With r2SCAN, we obtain for Pd3La2P in Fmmm a La 5d PDOS per atom integrated over occupied states of 1.9, a barycentre of the filled part of the La 5d band referenced to the Fermi energy of -2.60 eV, a La 4f PDOS per atom integrated over occupied states of 0.2, a barycentre of the filled part of the La 4f band referenced to the Fermi energy of -2.06 eV, a Pd 4d PDOS per atom integrated over occupied states of 9.3 and a barycentre of the filled part of the Pd 4d band referenced to the Fermi energy of -3.14 eV.
Calculations on LaScPt2Ga2 in P-3m1 with r2SCAN yield a La 5d PDOS per atom integrated over occupied states of 2.0, a barycentre of the filled part of the La 5d band referenced to the Fermi energy of -2.48 eV, a La 4f PDOS per atom integrated over occupied states of 0.2, a barycentre of the filled part of the La 4f band referenced to the Fermi energy of -1.69 eV, a Sc 3d PDOS per atom integrated over occupied states of 1.8 and a barycentre of the filled part of the Sc 3d band referenced to the Fermi energy of -2.43 eV.